At the DFT-PBEsol level, a single Mn atom adsorbed on Ru(10-10) shows a distance to the nearest Ru atom (at its lowest site) of 2.50 Å, a height above the clean surface's outermost atom (at its lowest site) of 1.43 Å, a Bader charge (at its lowest site) of 0.50 e and a magnitude of its Hirshfeld spin moment (at its lowest site) of 3.72 μB.